Simulation summary

Compound, Space group, Case, Method, Calculated band gap [eV], measured
4H-silicon carbide, P6_3mc, 7.5 GPa, mTASK, 3.04, "SiC (4H, P63mc) at ambient pressure: band gap = 3.3 eV"
ordered Mg0.25Zn0.75Se, Amm2, -, HSE, 2.67, -
ordered Sc0.4In0.6N, Imm2, -, DFT-LDA, 1.12, -
TaW2MoN4, Amm2, -, r²SCAN, 0.00, -
TiNb2Si2C5, R3m, -, r2SCAN-L, 0.00, -
RbCrTe2, R3m, -, GGA-PBEsol, 0.46, -
CaAgCuSi2, I-4m2, -, HSE, 0.00, -
InB5P3Sb3, P3m1, -, HSE, 0.00, -
MnRh2Ga, Fm-3m, uniaxial strain ∥ [001]: -0.75%, HSEsol, 0.00, -
La2Ag3Zn, Cm, -, HSE, 0.00, -
Y6Co4NiPd, I4/mmm, -1.2% uniaxial strain along [100], r2SCAN+rVV10, 0.00, -
MgZn2S2Se, P3m1, with the lattice vectors of CdZn2S2Se, HSEsol, 2.53, -